crystal  symmetry  case  theory  remark  Q (V_Sc mechanism, equilibrium, Sc-rich, from the most stable site) [eV]  activation energy for Sc-vacancy-mediated diffusion at equilibrium under Al-rich conditions, referenced to the most stable site [eV]
ScAl  Pm-3m  Ta dissolved, chemical potentials bounded by the elemental phases or spontaneous vacancy formation, competing compounds not considered  optB86b-vdW on r²SCAN geometries  the same calculation in r2SCAN missed its lab check  4.49  1.79